RbPdF6 (R-3m), (11-20) surface, 7.7 Å film by HSE03 (remark: doubtful: the cells may be in different spin or electronic states, so their differences needn't come from the stated change) → DOS near E_F (about ±0.2 eV) 0.558 states/eV per atom
LiCuAl2Se4 (I-42m) by PBEsol+U → average volume per atom 21.9 Å^3/atom